Simulation summary

[HSE06 ΔSCF on r2SCAN+rVV10 geometries] α-cristobalite SiO2(101) surface with 4.9 single silanol groups per nm², surface O atom (bonded to Si, and to Si of the adsorbate; 0.3 Å below the adsorbate-free surface's top heavy atom) beside the adsorbed product of the step O-SiMe3* + O3 → O-SiMe2(OOOMe)* (earlier: SiMe3(NMe2) binds at O-H and loses NMe2 as HNMe2), surface coverage 0.61 nm⁻² (remark: its lab check passed, but had no case like this; the product may have lower forms): core-level O 1s binding energy (from the vacuum level of the adsorbate-free surface, calibrated to one measured line) = 537.83 eV, core-level O 1s binding-energy shift (relative to the substrate's own line) = -0.12 eV
[RPBE//rev-vdW-DF2] SiCl(CH3)2* → Si(CH3)2* + Cl* on Ru(0001): activation barrier from the adsorbed reactant = 0.12 eV